{"formula": "reaction tmm* + O* → CH2C(CH)CH2* + OH* on Ru(10-11)", "case": "tmm: trimethylenemethane", "xc": "rev-vdW-DF2", "d(C–H) at the transition state for the bond being cleaved [angstrom]": 1.49, "transition-state H–O distance for the bond being formed [angstrom]": 1.28, "imaginary frequency of the transition state (magnitude, rigid slab) [cm-1]": 1631, "transition-state net Bader charge of the adsorbate [e]": -1.21, "ZPE correction to the forward barrier [eV]": -0.14}
{"formula": "conversion of adsorbed CH2C(C)O and adsorbed oxygen into adsorbed CHC(C)O and adsorbed OH on Mo(321)", "xc": "rev-vdW-DF2", "d(C–H) at the transition state for the bond being cleaved [angstrom]": 1.54, "transition-state H–O distance for the bond being formed [angstrom]": 1.25, "imaginary frequency of the transition state (magnitude, rigid slab) [cm-1]": 1527, "transition-state net Bader charge of the adsorbate [e]": -2.77, "ZPE correction to the forward barrier [eV]": -0.13}
{"formula": "c-[CCH(O)CH2CH2CCHCH2CH2]* + O* → c-[CCH(O)CH2CH2CCHCH2CH]* + OH* on Ir(111)", "xc": "rev-vdW-DF2", "d(C–H) at the transition state for the bond being cleaved [angstrom]": 1.42, "transition-state H–O distance for the bond being formed [angstrom]": 1.47, "imaginary frequency of the transition state (magnitude, rigid slab) [cm-1]": 1305, "transition-state net Bader charge of the adsorbate [e]": -1.30, "ZPE correction to the forward barrier [eV]": -0.14}
{"formula": "reaction Rh(chd)* → Rh(cyclo[CH2CHCHCHCHCH])* + H* on Rh(211)", "case": "chd: 1,3-cyclohexadiene", "xc": "rev-vdW-DF2", "d(C–H) at the transition state for the bond being cleaved [angstrom]": 1.46, "imaginary frequency of the transition state (magnitude, rigid slab) [cm-1]": 746, "transition-state net Bader charge of the adsorbate [e]": 0.00, "ZPE correction to the forward barrier [eV]": -0.13}